Simulation summary

Task: estimate the RPBE result for an O vacancy near the interface of SiO2 on the polar faces of 4H-SiC (3.5 Å into the amorphous SiO2 from interface 1, the Si face, (0001), of 4H-SiC against SiO2, total charge 0, reaction: Si-Si + a free H atom → Si• + H-Si, or a bridge of H) (remark: one path at one site in one model; the start is hardly a minimum; the reactants have a lower arrangement; not checked against measurements).
Answer: forward barrier 0.01 eV